| crystal | symmetry | method | result |
|---|---|---|---|
| MgZnRhO<sub>4</sub> | No. 74 | r2SCAN | maximum ρλ over the transport axes 482 ×10⁻¹⁶ Ω m² |
| Y2CoZn2 | C2/m | r2SCAN | maximum ρλ over the transport axes 44.7 ×10⁻¹⁶ Ω m² |
| Fe<sub>3</sub>Ni<sub>3</sub>Pt<sub>2</sub> | No. 47 | r2SCAN | maximum ρλ over the transport axes 12.3 ×10⁻¹⁶ Ω m²; spin polarization of the current 59 % |
| CaAgGa<sub>2</sub> | No. 63 | r2SCAN | maximum ρλ over the transport axes 20.1 ×10⁻¹⁶ Ω m² |
| ZrPd<sub>4</sub>As<sub>2</sub> | No. 136 | r2SCAN | maximum ρλ over the transport axes 16.8 ×10⁻¹⁶ Ω m² |
| AgPdTeO6 | P-31c | r2SCAN | maximum ρλ over the transport axes 45.7 ×10⁻¹⁶ Ω m²; spin polarization of the current -100 % |
| La3AuAl3Ge2 | P-62m | r2SCAN | maximum ρλ over the transport axes 37.5 ×10⁻¹⁶ Ω m² |
| La3Au4Zn7 | C2/m | r2SCAN | maximum ρλ over the transport axes 30.5 ×10⁻¹⁶ Ω m² |